Computed values

Task: estimate the r²SCAN+rVV10 result for Si(110):H, one H on each top Si atom, after substituting I for 2.4 H per nm² (1.25 nm² cell) (remark: from a provisional projection).
Answer: average back-bond ICOHP to Si before surface modification (bonds that stay intact, surface Si that receives 1 added I) -5.56 eV and mean ICOHP of the intact Si–Si back bonds after modification, for surface Si bonded to 1 added I -5.54 eV